compound; space group; case; functional; computed band gap [eV]
AlBNP; Pmc21; -; HSE06 hybrid DFT; 1.64
MgSnP2O8; C2/m; biaxially strained by -0.5% in the (100) plane; HSE06 hybrid DFT; 4.96
Co2Pd3Pt3; Fmmm; -; HSE06 hybrid DFT; 0.00
GeSeTe; C2/m; -; r2SCAN+rVV10; 0.00
BaY; Cmmm; -; WC; 0.00
Cu2SiS2Te; Imm2; 8 GPa; HSE06 hybrid DFT; 1.59
SrTiPt2Ga; I-4m2; -1% biaxial strain in the (001) plane; r2SCAN meta-GGA; 0.00
IrN2; P21/c; +1.2% biaxial strain in the (010) plane; HISS; 1.46